Calculated properties

When P63mc ZnO(11-20) on Pmc21 InGaN2(100) [wurtzite (11-20)], fit 3 is calculated with r2SCAN+rVV10, the ideal work of separation (W_sep) is 3.02 J m-2, the smallest cross-interface atomic separation is 1.98 Å and the interface dipole potential is 0.675 eV.
When an Al(100)/LaCuOS(001) junction is calculated with r2SCAN+rVV10 (remark: this method failed a lab check: work of separation), the ideal work of separation (W_sep) is 2.11 J m-2.
When Fm-3m Al(100) on Pnnm CrB4(101) is calculated with r2SCAN+rVV10, the ideal work of separation (W_sep) is 2.58 J m-2, the smallest cross-interface atomic separation is 2.24 Å and the ΔΦ (Al relative to CrB4) is -1.05 eV.
When Cmcm CrB(111) on P6422 TaSi2(0001) is calculated with r2SCAN+rVV10, the ideal work of separation (W_sep) is 4.51 J m-2, the smallest cross-interface atomic separation is 1.99 Å and the ΔΦ (CrB relative to TaSi2) is 0.814 eV.
We ran r2SCAN+rVV10 on a HfSe2(0001)/Si(100) junction, coincidence cell 3 and found that its ideal work of separation (W_sep) is 0.365 J m-2, its smallest cross-interface atomic separation is 2.53 Å and its interface dipole potential is 0.158 eV.
We ran r2SCAN+rVV10 on a Ni3S2(21-31)/Nd2O2Te(103) junction (remark: this method failed a lab check: work of separation) and found that its ideal work of separation (W_sep) is 0.671 J m-2.
We ran r2SCAN+rVV10 on P213 CoSi(111) on P63/mmc Er(0001) and found that its ideal work of separation (W_sep) is 4.45 J m-2, its smallest cross-interface atomic separation is 2.67 Å and its ΔΦ (CoSi relative to Er) is 1.54 eV.
When Fm-3m Na2S(110) on F-43m ScNiBi(110) is calculated with r2SCAN+rVV10, the ideal work of separation (W_sep) is 1.30 J m-2, the smallest cross-interface atomic separation is 2.53 Å and the interface dipole potential is -1.30 eV.
We ran r2SCAN+rVV10 on a Co3O4(100)/CaGeN2(001) junction and found that its ideal work of separation (W_sep) is 2.84 J m-2, its smallest cross-interface atomic separation is 1.75 Å and its interface dipole potential is 1.75 eV.
We ran r2SCAN+rVV10 on a Gd2O3(110)/Y2O3(110) junction and found that its ideal work of separation (W_sep) is 3.05 J m-2, its smallest cross-interface atomic separation is 2.25 Å and its interface dipole potential is -0.244 eV.
We ran r2SCAN+rVV10 on Pmc21 ScAlN2(010) [wurtzite (10-10)] on Pbcn Rh2S3(001) and found that its ideal work of separation (W_sep) is 1.81 J m-2, its smallest cross-interface atomic separation is 1.71 Å and its interface dipole potential is -2.68 eV.
When Nb-terminated Nb2AlC(0001) (211 MAX structure) covered by Ca(001) is calculated with r2SCAN+rVV10, the separation work is 2.06 J m-2, the W_adh (upper limit 2 × metal surface energy) is 1.10 J m-2, the contact angle is 0 ° and the separation between the metal and substrate slabs is 2.84 Å.
When Im-3m Nb(110) on P42/mnm Bi2MgO6(100) is calculated with r2SCAN+rVV10 (remark: this method failed a lab check: work of separation), the ideal work of separation (W_sep) is 5.74 J m-2.
When an Al(111)/NiPS3(001) junction is calculated with r2SCAN+rVV10 (remark: this method failed a lab check: work of separation), the ideal work of separation (W_sep) is 0.343 J m-2.
When an Al(110)/Li3Sb(111) junction, coincidence cell 2 is calculated with r2SCAN+rVV10 (remark: this method failed a lab check: work of separation), the ideal work of separation (W_sep) is 0.813 J m-2.
When Fm-3m TbAs(100) on P-3m1 Ti2O(10-10) is calculated with r2SCAN+rVV10, the ideal work of separation (W_sep) is 2.55 J m-2, the smallest cross-interface atomic separation is 2.62 Å and the ΔΦ (TbAs relative to Ti2O) is 0.222 eV.
We ran r2SCAN+rVV10 on a ZnSnSb2(110)/InSb(110) junction and found that its ideal work of separation (W_sep) is 1.17 J m-2, its smallest cross-interface atomic separation is 2.62 Å and its interface dipole potential is 0.163 eV.
When a ZrGeO4(001)/Si2CN4(100) junction is calculated with r2SCAN+rVV10, the ideal work of separation (W_sep) is 1.60 J m-2, the smallest cross-interface atomic separation is 1.65 Å and the interface dipole potential is -0.582 eV.
When a tetragonal MoO2(101)/Al(111) junction is calculated with r2SCAN+rVV10, the ideal work of separation (W_sep) is 2.15 J m-2 and the smallest cross-interface atomic separation is 1.83 Å.
When a Sn(110)/CuAl(10-1) junction, coincidence cell 2 is calculated with r2SCAN+rVV10, the ideal work of separation (W_sep) is 1.79 J m-2, the smallest cross-interface atomic separation is 2.66 Å and the ΔΦ (Sn relative to CuAl) is 0.0225 eV.
When a Fe(100)/TiO(20-1) junction is calculated with r2SCAN+rVV10, the ideal work of separation (W_sep) is 4.00 J m-2, the smallest cross-interface atomic separation is 1.98 Å and the ΔΦ (Fe relative to TiO) is 0.970 eV.
We ran r2SCAN+rVV10 on a Nb2GaC(0001)/Ti8C5(0001) junction and found that its ideal work of separation (W_sep) is 6.05 J m-2, its smallest cross-interface atomic separation is 2.19 Å and its ΔΦ (Nb2GaC relative to Ti8C5) is -0.0805 eV.
We ran r2SCAN+rVV10 on a BaAu2P4(011)/ZrSe2(0001) junction and found that its ideal work of separation (W_sep) is 0.508 J m-2, its smallest cross-interface atomic separation is 2.39 Å and its interface dipole potential is -0.327 eV.
When Pnma NiSi(001) on R-3c Ga2O3(01-12) is calculated with r2SCAN+rVV10 (remark: this method failed a lab check: work of separation), the ideal work of separation (W_sep) is 1.95 J m-2.